First-principles data

The reaction Ta(NMe2)5 → Ta(NMe2)4* + NMe2* (Ta(NMe2)5 = pentakis(dimethylamido)tantalum) at a full inhibitor layer of aniline (bound by aniline → C6H6N* + ½ H2; 2.7 per nm²), less one molecule per cell, on bare W(110) surface (slab cell with a surface area of 1.48 nm²) was studied in r2SCAN+rVV10, where its Bader charge of the reacting W atom at the transition state equals 0.33 e, its Bader charge of the reacting Ta atom at the transition state equals 2.49 e and its Bader charge of the reacting N atom at the transition state equals -1.15 e.
The reaction Ru(EtCp)2 → C14H17Ru* + H* (by C-H scission, on the surface's metal atoms; Ru(EtCp)2 = bis(ethylcyclopentadienyl)ruthenium) at a full inhibitor layer of (dimethylamino)trimethylsilane (bound by SiMe3(NMe2) → SiC5H14N* + ½ H2; 2.0 per nm²), less one molecule per cell, on β-Mo2N-type W2N(001), tetragonal, bare (slab cell with a surface area of 1.46 nm²) was studied in r2SCAN+rVV10 (remark: an unconfirmed saddle; its electronic state is in doubt; the slab has a lower form), where its Bader charge of the reacting W atom at the transition state equals 1.12 e, its Bader charge of the reacting C atom at the transition state equals -0.22 e and its Bader charge of the reacting H atom at the transition state equals -0.14 e.
The reaction WOCl4 → WOCl3* + Cl* at a full inhibitor layer of butanethiol (bound by BuSH → C4H9S* + ½ H2; 5.6 per nm²), less one molecule per cell, on bare (100) face of TiN (slab cell with a surface area of 1.78 nm²) was studied in r2SCAN+rVV10 (remark: other bonds change too; the inhibitors move aside, over an unknown barrier; the reference layer relaxed to a lower form), where its Bader charge of the reacting W atom at the transition state equals 2.19 e and its Bader charge of the reacting Cl atom at the transition state equals -0.64 e.
The reaction O-H* + WF6 → O-WF5* + HF at a full inhibitor layer of (dimethylamino)trimethylsilane (bound by SiMe3(NMe2) + H* → SiC3H9* + C2H7N; 2.7 per nm²), less one molecule per cell, on amorphous Al2O3 surface with an OH density of 7.2 nm⁻² (slab cell with a surface area of 1.11 nm²) was studied in r2SCAN+rVV10 (remark: one patch of a glass that a learned potential made; the slab has a lower form), where its Bader charge of the reacting W atom at the transition state equals 3.41 e.
The reaction WCl4* + H2 → WHCl3* + HCl on amorphous HfO2 with 6.7 OH per nm², carrying the product of WCl5 → WCl4* + Cl* (1.19 nm² cell) was studied in r2SCAN+rVV10 (remark: one patch of a glass that a learned potential made), where its Bader charge of the reacting W atom at the transition state equals 2.31 e and its Bader charge of the reacting Cl atom at the transition state equals -0.56 e.